According to HSE06-D3(BJ)//r²SCAN+rVV10, the ligand transfer F* + Si(CH3)3(NMe2) → NMe2* + SiF(CH3)3, which hands NMe2 to a top Zr atom (originally bonded to 6 F) on β-ZrF₄(100) slab (cell area 1.54 nm²) (remark: not checked against measurements) has a reactant adsorption energy before reaction (negative means binding) of -1.56 eV, a ΔE (separated reactants → separated products) of -0.35 eV, a reaction energy from the separated reactants to the adsorbed products, before desorption of -1.12 eV and an energy to desorb the gaseous product of 0.77 eV. At the ωB97M-V//r²SCAN+rVV10 level, the etch step (*O)3Si(OH) + HF(g) → (*O)3SiF + H2O(g) (HF replacing OH, with a neighbouring group of the surface as the proton's relay) on amorphous SiO₂ (4.1 OH/nm²) (at one SiO₄ unit with initial-state Si–O distances of 1.60, 1.63, 1.64 and 1.64 Å, lateral cell area 1.45 nm²) (remark: not checked against measurements; one patch of a glass that a learned potential made; one site of one small amorphous model; the surface is metastable, as it has a lower form) shows a reactant adsorption energy before reaction (negative means binding) of -0.54 eV, a ΔE (separated reactants → separated products) of -0.30 eV, a reaction energy from the separated reactants to the adsorbed products, before desorption of -0.57 eV and an energy to desorb the gaseous product of 0.27 eV. At the ωB97M-V//r²SCAN+rVV10 level, the reaction H2O(g) → OH* + H* (dissociative adsorption) at the two atoms of one dimer (bare As and bare As) on clean GaAs(001)-β2(2×4) (the dimer is a top one, 2.55 nm² cell) (remark: not checked against measurements) shows a reactant adsorption energy (negative if bound) of -0.86 eV and a product energy referenced to the separated reactants of 1.07 eV. At the HSE06-D3(BJ)//r²SCAN+rVV10 level, the reaction Si-H* + MoCl5 → Si-Cl* + MoHCl4 (ligand's swap with surface hydrogen) on H-terminated Si(100)-(2×1) with one H per dimer atom (surface supercell of 1.18 nm²) (remark: not checked against measurements) shows a reactant adsorption energy (negative if bound) of -1.00 eV, an energy of the separated products relative to the separated reactants of -0.37 eV, a reaction energy from separated reactants to adsorbed products, before desorption of -0.95 eV and a desorption energy of the volatile product of 0.58 eV. At the HSE06-D3(BJ)//r²SCAN+rVV10 level, the etch step (*N)2(*NH)SiF + H2(g) → (*N)2SiHF···*NH2 (H2 adding across the Si-N back bond (to *NH)) on β-Si₃N₄(0001) surface with 6.0 NH₂ and 6.0 NH groups per nm² (cell area 1.50 nm²) (remark: not checked against measurements) shows a reactant adsorption energy before reaction (negative means binding) of -0.06 eV and an energy of reaction, separated reactants to product of 1.65 eV. At the rev-vdW-DF2//r²SCAN+rVV10 level, the reaction Ge-H* + SiMe3(NMe2) → Ge-SiMe3* + HNMe2 (ligand exchange on a hydrogen-ended surface) on Ge(111), with one H on each top Ge atom (1.25 nm² cell) (remark: not checked against measurements) shows a reactant adsorption energy (negative if bound) of -0.40 eV, an energy of the separated products relative to the separated reactants of -0.07 eV, a reaction energy from separated reactants to adsorbed products, before desorption of -0.38 eV and a desorption energy of the volatile product of 0.32 eV. At the r²SCAN+rVV10 level, the ligand transfer Cl* + CH3COOH → CH3COO* + HCl, which hands CH3COO to a top Hf atom (originally bonded to 4 O and 3 Cl) on chlorinated (1̄11)-oriented slab of monoclinic HfO₂ with 9.2 × 10¹⁴ chlorine atoms per cm² (cell area 1.31 nm²) (remark: not checked against measurements; includes the strain of a crowded layer) shows a reactant adsorption energy before reaction (negative means binding) of -0.67 eV and a reaction energy ΔE = E(separated products) − E(separated reactants), lowest-energy surface structure found of -0.74 eV. According to ωB97M-V//r²SCAN+rVV10 with a CCSD(T) cluster correction, the reaction Si3H8(g) + H* → Si2H5* + SiH4(g) (exchange with a surface group; the molecule's Si atom gives one of its own H atoms to the leaving group, and takes the surface's) at a surface Ge atom next to Si on H-terminated Si(001)-(2×1) (surface supercell of 2.36 nm²) (remark: not checked against measurements) has a reactant adsorption energy (negative if bound) of -0.60 eV, an energy of the separated products relative to the separated reactants of -0.63 eV, a reaction energy from separated reactants to adsorbed products, before desorption of -0.89 eV and a desorption energy of the volatile product of 0.26 eV. According to HSE06-D3(BJ)//r²SCAN+rVV10 with a CCSD(T) cluster correction, the reaction Al(CH3)3(g) + H* → Al(CH3)2* + CH4(g) (exchange with a surface group; the two bonds swap partners) at a surface C atom on H-terminated 4H-SiC(0001̄) (simulation cell of area 0.98 nm²) (remark: not checked against measurements) has an E_ads before reaction (negative = bound) of -0.54 eV, a reaction energy with reactants and products at infinite separation of -0.84 eV, a reaction energy from isolated reactants to adsorbed products (before desorption) of -1.02 eV and an energy of desorption of the volatile reaction product of 0.18 eV. At the rev-vdW-DF2//r²SCAN+rVV10 level, the reaction NH3(g) → NH2* + H* (dissociative adsorption; NH2 goes to the Ga atom and H to the N atom) at two bonded surface atoms (bare Ga and bare N) on clean GaN(10-10), with one Al atom in the nearest like top site that isn't bonded to the site (1.32 nm² cell) (remark: not checked against measurements; the adsorbed state is at another site) shows a reactant adsorption energy (negative if bound) of -1.88 eV.